Simulation summary

## β-Si3N4 in P63/m, complex of an O interstitial and Mg incorporated on the Si sublattice, charge -1, spin 1/2, about Cs symmetry, nucleus: Si with 4 N at 1.71 to 1.79 Å, 2.5 Å from the atom with the most spin, mean of 2 alike
DD-PBE0 on HSE06 geometries results
spin density integrated over the atom's Voronoi cell: 0.009 electrons

## Ag at the (10-13)[1-210] symmetric tilt grain boundary in hcp Ru, one solute atom per 0.67 nm²
PBEsol results
remark: only its sign in r2SCAN was checked against measurements
free-surface minus interface segregation energy per solute atom (Rice-Wang, negative = embrittling), with the solute at its as-cleaved surface site: -1.58 eV

## the aqueous cleavage of the Si-Si bond of SiH(OH)-Si on an edge of a ten-atom cage cut from silicon and capped with H, as on a (100) face (a cluster model of silicon) by NH2O⁻, 3 further explicit waters, etchant at 1 mol/L, associative path
r2SCAN-D4/SMD//B3LYP-D4 results
remark: this method missed its lab check
ΔG of the reactant complex vs. separated reactants (25 °C): -25.8 kJ mol⁻¹
Gibbs free energy difference ΔG at 25 °C of transition state 1 (Si-O formation accompanied by H transfer) with respect to the sum of the isolated reactants: 14.8 kJ mol⁻¹
G(first intermediate, adduct) − G(separated reactants) at 25 °C: -13.6 kJ mol⁻¹
G_rel of the second TS (Si–Si bond rupture, 25 °C, zero at the isolated reactants): 1.8 kJ mol⁻¹
ΔG(separated reactants → Int2) at 25 °C, with the bond cleaved and a new substituent on the central atom: -13.3 kJ mol⁻¹
free energy of the H-transfer transition state TS3 relative to the isolated reactants at 25 °C: -11.5 kJ mol⁻¹

## a free-standing (001) film of 6 cation layers cut from polar orthorhombic (Pca21) ZrO2, polar axis c, 1×2 cell, with 2 × (OH⁻ added on the positive face and H⁺ added on the negative face), doped with 1 Zn for Zr and 1 O vacancy per 53 Å² cell, dopants in the outermost cation layer at the polarization's negative face
PBEsol on r2SCAN+rVV10 geometries results
remark: the same calculation in r2SCAN+rVV10 missed its lab check; the doped film is only metastable with the dopants in the middle; includes a rearrangement of a face with the dopants in the middle
segregation energy relative to the film centre, negative if favourable: -0.815 eV per Zn

## cubic RuSi in Pm-3m, dissolved Fe, chemical potentials bounded by the elemental phases or spontaneous vacancy formation, competing compounds not considered
r2SCAN results
remark: this method missed its lab check; this route is in doubt
activation energy for Ru-vacancy-mediated diffusion at equilibrium under Ru-rich conditions, referenced to the most stable site: 4.83 eV
equilibrium activation energy for diffusion by the Ru vacancy mechanism, relative to its most stable site (Si-rich limit): 4.56 eV

## an O vacancy near the interface of Al2SiO5 on GaN(0001), 2.4 Å into the amorphous Al2SiO5 from interface 1, the Ga face, (0001), of GaN against Al2SiO5, total charge 0, reaction: Si-Si + H2 → Si-H + H-Si
r2SCAN results
remark: one path at one site in one model; the reactants have a lower arrangement; not checked against measurements
forward activation energy: 0.50 eV
reaction energy ΔEr (EFS − EIS): -1.99 eV

## dangling bond of O3≡Si• type near the SiO2/Si0.5Ge0.5(001) interface (Si0.5Ge0.5 strained to Si), 3.6 Å into the amorphous SiO2 from interface 2, total charge 0, reaction: Si-H + NH3 → Si-NH2 + H2
HISS results
remark: one path at one site in one model; an end point may not be fully relaxed; not checked against measurements
ETS − [E(neutral passivated site) + E(NH3, gas)]: 1.72 eV

## Si28B6P4O75 model of BPSG with three B and two P for every 14 Si, reaction Si-O + HBr → Si-Br + H-O of one molecule with one Si-O bond, at a typical Si–O–Si linkage of 150°, breaking bond 1.61 Å, target Si bonded to 4 O, leaving O to 2 Si
r2SCAN+rVV10 results
remark: not checked against measurements; the glass is a bond-switching model
insertion energy of the intact molecule from the gas phase to a site beside the bond in the empty glass: -0.38 eV

## cubic Zn4SeS3 in P-43m, C incorporated on the Zn sublattice, ordered alloy
G0W0 from r2SCAN + r2SCAN relaxation energies results
remark: the host's gap may be too narrow; not converged with the cell's size; not checked against measurements
double donor level (+/2+) above Ev: 1.17 eV
double acceptor level (2-/-) above Ev: 2.86 eV

## amorphous In-Ga-Zn oxide (In:Ga:Zn = 2:3:1), In atom (bonded to 6 O; 2.64 Å from the defect) at interstitial H (charge +1; as a hydroxyl; nearest metals Ga at 2.5 Å, In at 2.6 Å, Ga at 2.7 Å, In at 2.9 Å and Ga at 2.9 Å)
r2SCAN results
remark: not checked against measurements; a learned potential made the glass; without the cell's charged background, about 0.2 eV higher per unit of positive charge; with the core hole its sign may differ
initial-state In 1s core-level shift (CLS) from the mean In binding energy in the defect-free film: 0.36 eV
initial-state In 1s core-level shift (CLS) from the same atom's binding energy in the pristine structure: -0.11 eV

## cubic Y2O3 in Ia-3, Zn incorporated on the Y sublattice, Y site with O coordination number 6 and average bond distance 2.28 Å, supercell moment 0 μB for charge -1, 1 μB for charge -2
r2SCAN results
remark: it has rearranged away from the named sites; one charge is never the lowest (negative U); one charge would lose its carrier to a band; the host also self-traps holes; such energies were too low in their lab check
classical (Franck-Condon) emission energy for radiative hole capture at charge -2: 3.07 eV

## gallium zinc oxide (amorphous, 1 Ga per 1 Zn), O atom (bonded to 2 Ga and 1 Zn; 3.01 Å from the defect) at interstitial H (charge -1; as a hydroxyl; nearest metals Zn at 2.6 Å, Ga at 2.6 Å, Zn at 2.7 Å, Zn at 2.8 Å and Ga at 2.9 Å)
r2SCAN results
remark: such values missed their lab check; a learned potential made the glass; metals trap two of the electrons
electric quadrupole coupling constant C_Q of the O-17 nucleus: 5.19 MHz
EFG asymmetry parameter η: 0.45

## substitutional Mo on Ni sites at the Σ3 (111)[1-10] STGB in CsCl-structured NiAl, GB solute coverage = 1.76 atoms nm⁻²
r2SCAN + Landauer transport results
remark: this method missed its lab check on pure metals' clean boundaries; may not be converged
segregation-induced change in GB specific resistance: 0.315 fΩ m²
resistance-area product: 1.01 fΩ m²
average electron reflection coefficient: 52.3 %
Landauer conductance per unit area: 0.5154 ×10¹⁵ S/m²

## wurtzite AlN in P63mc, complex of O incorporated on the N sublattice and Hf incorporated on the Al sublattice, charge -2, atom: O with 3 Al at 1.78 to 1.99 Å, 1 Hf at 2.09 Å and 1 N at 2.31 Å, part of the defect
r2SCAN ΔSCF results
remark: such values missed their lab check
O 1s XPS chemical shift vs. O on the N site (q = +1): -4.32 eV
initial-state contribution to the O 1s core-level shift relative to substitutional O on the N site in charge state +1: -4.17 eV
final-state screening term in ΔEB(O 1s) relative to O_N(q = +1): -0.15 eV

## indium gallium oxide (amorphous, 1 In per 2 Ga), Ga atom (bonded to 5 O; 2.76 Å from the defect) at an O vacancy with one H 2.7 Å away (charge -1; as H on metal; the missing O was bonded to 1 In and 2 Ga; the metals nearest to the vacant site are Ga at 0.8 Å, In at 2.3 Å, Ga at 2.8 Å, Ga at 3.2 Å and Ga at 3.5 Å)
r2SCAN results
remark: not checked against measurements; a learned potential made the glass; metals trap two of the electrons, and in HSE06 such forms are almost never as stable as charge +1; without the cell's charged background, about 0.2 eV higher per unit of positive charge; with the core hole its sign may differ
initial-state Ga 1s core-level shift (CLS) from the mean Ga binding energy in the defect-free film: 0.31 eV
initial-state Ga 1s core-level shift (CLS) from the same atom's binding energy in the pristine structure: 0.45 eV

## amorphous indium gallium zinc oxide with an atomic ratio of In:Ga:Zn = 3:2:1, O atom (bonded to 1 In and 2 Ga; to 2 In and 2 Ga without the defect; 2.42 Å from the defect) at an O vacancy holding two H (charge 0; as two H on metals; the missing O was bonded to 3 In and 1 Ga; nearest metals In at 2.1 Å, Ga at 2.2 Å, In at 2.4 Å, In at 2.4 Å and Ga at 3.7 Å)
r2SCAN results
remark: not checked against measurements; a learned potential made the glass; with the core hole its sign may differ
initial-state O 1s core-level shift (CLS) from the mean O binding energy in the defect-free film: 0.18 eV
initial-state O 1s core-level shift (CLS) from the same atom's binding energy in the pristine structure: -0.15 eV

## Sc substituted for one Si atom 5.1 Å below the Si-terminated C49-TiSi2(021) surface, axes labelled so that a < c < b
rev-vdW-DF2 results
remark: this method missed its lab check on pure metals; the real surface would probably be partly covered by its own adatoms
formation energy of substitutional Sc on the Si site (referenced to the elemental solids): 1.32 eV

## amorphous In-Ga-Zn oxide (In:Ga:Zn = 4:2:3), O atom (bonded to 3 In and 1 Zn; 2.79 Å from the defect) at an O vacancy with one H 3.4 Å away (charge -1; as H on metal; the missing O was bonded to 1 In, 1 Ga and 2 Zn; the metals nearest to the vacant site are In at 1.4 Å, In at 2.1 Å, In at 2.1 Å, Zn at 3.0 Å and Ga at 3.4 Å)
r2SCAN results
remark: not checked against measurements; a learned potential made the glass; metals trap two of the electrons, and in HSE06 such forms are almost never as stable as charge +1; without the cell's charged background, about 0.2 eV higher per unit of positive charge; with the core hole its sign may differ
initial-state O 1s core-level shift (CLS) from the mean O binding energy in the defect-free film: -0.26 eV
initial-state O 1s core-level shift (CLS) from the same atom's binding energy in the pristine structure: -0.17 eV

## diffusion of the pair of substitutional Cl and a vacancy on Al sites along the coincidence interface of Al3Sc(111) with O-terminated α-quartz SiO2(0001), matched at 3:4 surface cells, rotated by 30°, SiO2 strained by 1.7% and 1.7%
r2SCAN results
remark: this method missed its lab check; an idealized interface; a lower structure may exist
E_seg relative to the same defect in bulk Al3Sc (negative = bound): -4.73 eV

## α-Ga2O3 (R-3c) with Mo at 6.25% of the Ga positions and a dopant density of 2.6 × 10²¹ /cm³, periodic dopants in the neutral charge state, lattice vectors of the r2SCAN-relaxed undoped host, spin-orbit effects omitted
r2SCAN results
remark: not checked against measurements; one dopant per cell can't show mixed charge states
ratio of free-carrier concentration in the host bands to dopant concentration: 0.00

## polar orthorhombic (Pca21) ZrO2 with Sn on 6.25% of the cation sites, (111) film at -2% biaxial strain, one quasi-random Zr30Sn2O64 cell, single domain, axis 1 the long one and 3 along the polarization as counted from fluorite
r2SCAN results
remark: not checked against measurements
C44: 89 GPa
C55: 90 GPa
C66: 130 GPa

## amorphous indium gallium zinc oxide with an atomic ratio of In:Ga:Zn = 2:1:2, Ga atom (neighbours O at 1.80, 1.84, 1.84 and 1.89 Å; nearest metal Zn at 2.99 Å), quenched sample no. 6, free of defects
r2SCAN results
remark: not checked against measurements; a learned potential made the glass
initial-state Ga 1s core-level shift (CLS) from the mean Ga binding energy in the defect-free film: -0.02 eV

## Ni_3/θ-TaN(0001) with 1 ML NH occupying the next N sites, most stable structure located, not reacted with the substrate
PBEsol results
remark: the same calculation in r2SCAN+rVV10 missed its lab check; rests on an intact structure that is metastable against reacting with the surface; an idealized termination
per-atom dissociation energy of the supported cluster into isolated adatoms: 0.57 eV
E/atom above the bulk metal: 1.61 eV
average binding energy per atom of the supported cluster, free-atom reference (positive = bound): 3.85 eV

## reaction Al(acac)(CH3)2* → Al(CH3)2* + acac* on Al/Cu-terminated θ-CuAl2(101), acac: acetylacetonate
harmonic transition-state theory on RPBE//rev-vdW-DF2 results
remark: the barrier may be far too high, as the path may not begin at the reactant's lowest pose; DFT didn't follow the whole path; the reactant is unbound in this method, so this means little
log10 kf(200 °C) in s⁻¹: 8.8
log10 kf(300 °C) in s⁻¹: 9.8
log10 kf(400 °C) in s⁻¹: 10.4

## Ba5Ti4O13 in the Ruddlesden-Popper structure, stress-free, space group Fmm2, the ideal Ruddlesden-Popper cell's axes a ≤ b
PBEsol on r2SCAN+rVV10 geometries results
remark: not checked against measurements
avg. Ba Born effective charge (BEC, aa component): 2.77 e
⟨Z*bb⟩ of Ba: 2.77 e
mean Born effective charge Z*cc of Ba: 2.82 e
avg. Ti Born effective charge (BEC, aa component): 6.12 e
⟨Z*bb⟩ of Ti: 6.12 e
mean Born effective charge Z*cc of Ti: 6.10 e

## the reaction Ti(NH2)Cp2* → TiCp2(NH)* + H* on N/Ti-terminated TiN(100)
harmonic transition-state theory on rev-vdW-DF2 results
remark: this method missed its lab check on barriers
log10 kf(200 °C) in s⁻¹: 4.0
log10 kf(300 °C) in s⁻¹: 5.6
log10 kf(400 °C) in s⁻¹: 6.7
log10 of the reverse rate constant in s⁻¹ at 300 °C, per site at unit coverages: 7.7

## gas-phase dipolar dissociation WCl5(NiPr2) + e⁻ → WCl5⁻ + NiPr2⁺ (rearranged) + e⁻
B2GP-PLYP-D3(BJ)//ωB97X-D3(BJ) results
remark: not checked against measurements
reaction threshold energy from thermochemistry at 0 K: 3.68 eV

## 0.5 ML O(3-fold hollow)/W(110)-(2×1), surface W atom (bonded to H, O and 10 W, and to O of the adsorbate; 1.1 Å below the adsorbate-free surface's top heavy atom) beside the adsorbed product of the step MeOH → OMe* + H* (MeOH dissociates at a bond to H), coverage = 0.88/nm2
r2SCAN+rVV10 results
remark: the product may have lower forms
internuclear distance of the tungsten-hydrogen bond: 1.84 angstrom
internuclear distance of the tungsten-oxygen bond: 2.10 angstrom
lower end of the W–W bond-length range: 2.66 angstrom
upper end of the W–W bond-length range: 3.26 angstrom
tungsten–oxygen bond distance to the adsorbate: 2.25 angstrom

## reaction CH4* → CH3* + H* on Ir(211) precovered with 8.2 CH3 per nm², 1.09 nm² surface supercell
harmonic transition-state theory on rev-vdW-DF2 results
remark: this method missed its lab check on clean surfaces' barriers; the barrier may be too high, as the path starts above the reactants' lowest state
log10 kf(200 °C) in s⁻¹: -3.5
log10 kf(300 °C) in s⁻¹: -1.2
log10 kf(400 °C) in s⁻¹: 0.3
log10 of the reverse rate constant in s⁻¹ at 300 °C, per site at unit coverages: 8.2
log10 of the unblocked reaction probability per gas-surface encounter at 300 °C (no blocking by the layer): -12.6

## β-ZrF4(100), ligand transfer F* + Ga(NMe2)3 → NMe2* + GaF(NMe2)2, which hands NMe2 to a top Zr atom (originally bonded to 6 F), 1.54 nm² cell
HSE06-D3(BJ)//r2SCAN+rVV10 results
remark: not checked against measurements
E(most strongly bound state found) − E(separated reactants): -2.28 eV
ΔEr from the lowest-energy bound state found to the separated products: 2.16 eV

## amorphous Al2SiO5, one Ne atom, at one cell's bottleneck, in a ring of 3 Al, 3 Si and 6 O atoms, centred 1.69 Å from the nearest atom of the undisturbed glass, closest contact Ne to O 2.36 Å
rev-vdW-DF2 on r2SCAN+rVV10 geometries results
remark: not checked against measurements; a learned potential made the glass
gas permeation barrier, taken as the maximum insertion energy along the easiest path through the glass with respect to the free gas: 1.28 eV
diffusion barrier (highest point on the lowest-barrier path through the glass, relative to the lowest-energy site): 1.21 eV

## amorphous indium gallium zinc oxide with an atomic ratio of In:Ga:Zn = 1:1:2, Ga atom (neighbours O at 1.79, 1.85, 1.86 and 1.90 Å; nearest metal In at 2.99 Å; 2.53 Å from the defect) at interstitial H (charge +1; as a hydroxyl; nearest metals Ga at 2.5 Å, In at 2.7 Å, Zn at 2.7 Å, Zn at 2.7 Å and Zn at 2.9 Å)
r2SCAN results
remark: such values missed their lab check; a learned potential made the glass
⁷¹Ga quadrupolar coupling constant C_Q: -24.5 MHz
EFG asymmetry parameter η: 0.64